First-principles data

r2SCAN meta-GGA predicts that Cs2TlVO4 (Imm2) has a calculated density of 5.35 g/cm^3, a decomposition energy (negative if stable) of -16 meV/atom and an atomization energy per atom of 4.58 eV per atom.